DFT results

r²SCAN+rVV10 gives NbW3S7Se [P3m1, #156] (remark: doubtful: it includes the strain energy of another functional's geometry) a formation energy from the elements of -1.0 eV atom⁻¹. DFT-LDA gives Au6In2Bi [C2/m] (remark: doubtful: it includes the strain energy of another functional's geometry) a formation energy from the elements of 0.0 eV atom⁻¹. PET-MAD-S 1.6 (machine-learned potential) gives Zr2WAl2 [P4/mbm, #127] a softest optical mode frequency at q = 0 (negative if unstable) of 70.42 cm⁻¹. r²SCAN predicts that Cu3AgAl4O8 [R-3m, #166] has an average volume per atom of 10 A^3/atom. TASK predicts that Sr2AgCuS2F2 [P-4m2] has an effective mass of electrons of 0.49 m₀. optPBE-vdW gives FeRuGa [Cm, #8] (remark: not the ground state) a net magnetization of 0.7 μ_B/atom. SG4 gives LuNiIn2 [Cmcm] (+2.4% biaxial strain in the (001) plane) a density of states within about 0.2 eV of the Fermi energy of 0.410 states/eV per atom. PBEsol+DMFT gives SrCrS2 [P4/nmm, #129] a largest paramagnetic-state d-shell local moment at long times of 3.659 Bohr magnetons and a max. instantaneous d moment of 3.819 Bohr magnetons.